At the PBEsol on HSE06 geometries level, S on C's site in C [Fd-3m] (charge +1, spin 1/2, about C3v symmetry, nucleus: C with 3 C at 1.52 to 1.54 Å and 1 S at 1.69 Å, 1.69 Å from the atom with the most spin, mean of 3 alike) shows an isotropic ¹³C hyperfine coupling constant of 51.4 MHz, a ¹³C anisotropic hyperfine parameter b (A∥ = a + 2b) of 4.81 MHz and a net spin within the atom's Voronoi cell of 0.051 electrons.
At the DD-PBE0 on HSE06 geometries level, a phosphorus substitutional on carbon neighboring a fluorine substitutional on carbon (P<sub>C</sub>–F<sub>C</sub>) in 4H-SiC (4H polytype, charge +1, spin 1/2, on the quasi-cubic site of C and the quasi-cubic site of C, about C1 symmetry, nucleus: C with 4 Si at 1.87 to 1.89 Å, 4.98 Å from the atom with the most spin) shows an isotropic ¹³C hyperfine coupling constant of 28.0 MHz, a ¹³C anisotropic hyperfine parameter b (A∥ = a + 2b) of 2.38 MHz and a net spin within the atom's Voronoi cell of 0.026 electrons.